DFT results

ZnGeN2 (zinc germanium nitride) (R3m), neutral oxygen interstitial (O_i), biaxially strained by -0.8% in the (0001) plane (ordered-cell indices), supercell of 28 atoms, chemical potentials of the pure elements
functional: MACE-MPA-0+D3(BJ) (machine-learned potential)
defect formation energy: 0.95 eV

half-Heusler YAuSn, neutral yttrium-on-gold antisite defect (YAu), 24-atom cell, chemical potentials of the pure elements
functional: MACE-MPA-0 (machine-learned potential)
defect formation energy: 3.70 eV

cubic strontium fluoride (Fm-3m), neutral lithium interstitial (Li_i), F-rich limit, 24-atom supercell
functional: r²SCAN
defect formation energy: 2.83 eV

MoN (P63/mmc), neutral O interstitial, 32-atom cell, N-rich
functional: LAK
remark: doubtful: it includes the strain energy of another functional's geometry
defect formation energy: 2.88 eV

Ba2HfO4 (I4/mmm), neutral interstitial barium (Ba_i), 35-atom cell, chemical potentials of the pure elements
functional: revPBE
remark: doubtful: it includes the strain energy of another functional's geometry
defect formation energy: 6.13 eV

NbTi3Si4 (Pmmm), neutral silicon-on-titanium antisite defect (SiTi) (site 2 of 3), 32-atom cell, chemical potentials of the pure elements
functional: PET-OMat-S (machine-learned potential)
defect formation energy: 1.46 eV

Mg2GeO4 (magnesium orthogermanate) (Fd-3m), neutral missing magnesium atom (VMg), 28-atom cell, chemical potentials of the pure elements
functional: BLYP+D3
remark: doubtful: it includes the strain energy of another functional's geometry
defect formation energy: 9.42 eV

rhombohedral Sb (R-3m), neutral C interstitial, 32-atom cell, from the pure elements
functional: SevenNet-l3i5 (machine-learned potential)
defect formation energy: 3.28 eV

zinc-blende ZnO, neutral missing oxygen atom (VO), O-rich limit, 32-atom supercell
functional: MACE-MPA-0+D3(BJ) (machine-learned potential)
defect formation energy: 4.28 eV

SiP (silicon phosphide), neutral missing phosphorus atom (VP) (site 2 of 3) in a sheet, Si-rich limit, 36-atom supercell
functional: PBE+D3(BJ)
remark: doubtful: it includes the strain energy of another functional's geometry
defect formation energy: 2.37 eV

ordered In0.8Al0.2As (Cm), neutral missing arsenic atom (VAs) (site 1 of 5), 30-atom cell, chemical potentials of the pure elements
functional: GGA-PBE
defect formation energy: 2.18 eV

InGa2P2Bi (P3m1), neutral bismuth-on-gallium antisite defect (BiGa) (next to 3 Bi and 1 P), 24-atom cell, chemical potentials of the pure elements
functional: GGA-PBEsol
defect formation energy: 1.13 eV